Calculations on ZrBeSb in P63/mmc with r2SCAN yield a ΔE_f of -0.22 eV per atom. With r2SCAN, we obtain for SrCa₂O₂(O₂) in I4/mmm a ΔE_f of -2.67 eV per atom. With r2SCAN, we obtain for L12 NbIr₃ a ΔE_f of -0.68 eV per atom. Calculations on Al₃B₄ in Immm with r2SCAN yield a ΔE_f of 0.05 eV per atom. With r2SCAN, we obtain for Nb₂MoB₂ in P4/mbm a ΔE_f of -0.72 eV per atom. With r2SCAN, we obtain for Li4BaZn in P-3m1 a ΔE_f of -0.02 eV per atom. With r2SCAN, we obtain for Ca2SnGeTe4 in Cmc21 a ΔE_f of -1.02 eV per atom. With r2SCAN, we obtain for Gd₂Ni₃B₆ in Cmmm a ΔE_f of -0.56 eV per atom. With r²SCAN+rVV10, we obtain for TlInSe2 in Pmmn a ΔE_f of -0.64 eV per atom. Calculations on Cs₂In₃ in I4/mmm with r2SCAN yield a ΔE_f of -0.31 eV per atom. With r²SCAN+rVV10, we obtain for Ca₃PbTi₄O₁₂ in Pm a ΔE_f of -3.27 eV per atom. With r2SCAN, we obtain for Na₃NO₄ in Cm a ΔE_f of -1.09 eV per atom.